Computed values

N on Te's site beside a vacancy of Te across the layer in free-standing monolayer 2H-MoTe<sub>2</sub>
functional: rev-vdW-DF2
remark: such values missed their lab check
(1+/0) defect level above the top of the valence band: 0.36 eV
(1+/0) defect level below the bottom of the conduction band: 0.75 eV
charge-state transition energy E(+1/0) on the absolute vacuum scale: -4.72 eV
(0/1−) defect level above the top of the valence band: 1.04 eV
(0/1−) defect level below the bottom of the conduction band: 0.07 eV
charge-state transition energy E(0/-1) on the absolute vacuum scale: -4.04 eV

rhombohedral indium monoselenide, interstitial tantalum atom
functional: r²SCAN+rVV10 with HSE06 band edges
remark: a lower state may be missing; spin-orbit coupling matters here, and is left out; less sure for a partly filled d or f shell; a charge may not be stable; an unsure finite-size correction
(3+/2+) defect level above the top of the valence band: 0.25 eV
(3+/2+) defect level below the bottom of the conduction band: 0.91 eV

zinc blende boron nitride, interstitial ruthenium atom
functional: DD-RSH-CAM
remark: a lower state may be missing; not converged with the cell's size; less sure for a partly filled d or f shell; a charge may not be stable; this method missed its lab check
(1+/0) defect level above the top of the valence band: 4.15 eV
(1+/0) defect level below the bottom of the conduction band: 2.39 eV

bixbyite In2O3 (Ia-3), Fe on In's site, in its lowest form at each charge
functional: DD-r²SCAN
remark: its two charges lie on unlike sites or axes; not checked against measurements
(2+/1+) defect level above the top of the valence band: 0.64 eV
shift per unit pressure of the (+2/+1) defect level measured from the valence band edge, E<sub>T</sub> − E<sub>V</sub>: 5 meV/GPa
pressure coefficient of the depth of the (+2/+1) charge transition level below the conduction band edge: 30 meV/GPa

anatase titanium dioxide (I4<sub>1</sub>/amd, No. 141), arsenic on the oxygen site
functional: r²SCAN with HSE06 band edges
remark: an unsure finite-size correction; the host's gap is unsure; this method missed its lab check
(7+/5+) defect level above the top of the valence band: 1.95 eV
(7+/5+) defect level below the bottom of the conduction band: 1.68 eV

free-standing single layer of 1T-HfSe<sub>2</sub> with one Hf atom missing
functional: HSE06
remark: the same atoms are lower as another defect; such values missed their lab check
(2+/0) defect level above the top of the valence band: -0.18 eV
(2+/0) defect level below the bottom of the conduction band: 1.54 eV
charge-state transition energy E(+2/0) on the absolute vacuum scale: -6.32 eV

cubic carbon (Fd-3m, No. 227), complex formed by boron at a substitutional site and a vacancy, in its lowest form at each charge
functional: r2SCAN
(1+/0) defect level above the top of the valence band: 0.44 eV
shift per unit pressure of the (+1/0) defect level measured from the valence band edge, E<sub>T</sub> − E<sub>V</sub>: 0 meV/GPa
pressure coefficient of the depth of the (+1/0) charge transition level below the conduction band edge: 6 meV/GPa

sinoite (disilicon dinitride oxide), chromium on the silicon site
functional: HSE06
remark: less sure for a partly filled d or f shell; a charge may not be stable; the carriers may be the host's own; the host's gap may be too narrow; this method missed its lab check
(2−/4−) defect level above the top of the valence band: 6.39 eV
(2−/4−) defect level below the bottom of the conduction band: 0.20 eV

Ir-for-Mo substitution in a freestanding 2H-phase MoSe<sub>2</sub> monolayer
functional: HSE06
remark: such values missed their lab check
(2+/1+) defect level above the top of the valence band: -0.19 eV
(2+/1+) defect level below the bottom of the conduction band: 2.17 eV
charge-state transition energy E(+2/+1) on the absolute vacuum scale: -5.91 eV
(1+/0) defect level above the top of the valence band: 0.78 eV
(1+/0) defect level below the bottom of the conduction band: 1.19 eV
charge-state transition energy E(+1/0) on the absolute vacuum scale: -4.94 eV

corundum-type gallium(III) oxide, interstitial nitrogen atom
functional: r²SCAN with HSE06 band edges
remark: a lower state may be missing; the host's gap may be too narrow
(1+/0) defect level above the top of the valence band: 2.36 eV
(1+/0) defect level below the bottom of the conduction band: 2.28 eV
(0/1−) defect level above the top of the valence band: 3.30 eV
(0/1−) defect level below the bottom of the conduction band: 1.34 eV

B-niobium(V) oxide, carbon on the oxygen site, on the 8f site with 2 Nb neighbours at a mean 1.94 Å
functional: DD-RSH-CAM
remark: a charge may not be stable
(4+/1+) defect level above the top of the valence band: 3.95 eV
(4+/1+) defect level below the bottom of the conduction band: 1.02 eV

substitutional Bi on the Sn site in freestanding 1T-SnS<sub>2</sub> monolayer
functional: r²SCAN+rVV10
remark: such values missed their lab check
(0/1−) defect level above the top of the valence band: 1.08 eV
(0/1−) defect level below the bottom of the conduction band: 0.87 eV
charge-state transition energy E(0/-1) on the absolute vacuum scale: -6.03 eV

rhombohedral Sb2Te3 (R-3m), Sn on Sb's site
functional: DD-RSH-CAM + a hydrogenic model with r²SCAN's band mass
remark: an unsure finite-size correction; spin-orbit coupling matters here, and is left out; this method missed its lab check
(0/1−) defect level above the top of the valence band: 0.00 eV
(0/1−) defect level below the bottom of the conduction band: 0.28 eV

α-germanium selenide (Pnma, No. 62), indium on the germanium site
functional: DD-RSH-CAM
remark: may be too deep; a charge may not be stable; this method missed its lab check
(0/1−) defect level above the top of the valence band: 0.47 eV
(0/1−) defect level below the bottom of the conduction band: 0.82 eV

free-standing 1T-HfS<sub>2</sub> ML with OH in place of one S atom
functional: dielectric-dependent range-separated hybrid r²SCAN
remark: depends on the cell's size; such values missed their lab check
(0/1−) defect level above the top of the valence band: 2.31 eV
(0/1−) defect level below the bottom of the conduction band: 0.74 eV
charge-state transition energy E(0/-1) on the absolute vacuum scale: -5.18 eV

double S vacancy on adjacent sites, one on each face of the sheet, in unsupported monolayer 1T-PtS<sub>2</sub>
functional: HSE06
remark: such values missed their lab check
(1+/0) defect level above the top of the valence band: 0.71 eV
(1+/0) defect level below the bottom of the conduction band: 1.97 eV
charge-state transition energy E(+1/0) on the absolute vacuum scale: -6.30 eV
(0/1−) defect level above the top of the valence band: 1.85 eV
(0/1−) defect level below the bottom of the conduction band: 0.84 eV
charge-state transition energy E(0/-1) on the absolute vacuum scale: -5.17 eV